First-principles data

silanol-terminated alpha-cristobalite SiO2 (101) surface, 4.9 OH nm⁻², all single silanols, etch step (*O)3SiF + HF(g) → (*O)2SiF2 + *OH (HF breaking the Si-O back bond), 1.63 nm² supercell
functional: r2SCAN+rVV10
remark: this method missed its lab check on barriers
energy barrier from the adsorbed state: 1.52 eV
transition state energy with respect to the separated reactants: 0.85 eV
reverse activation energy: 0.80 eV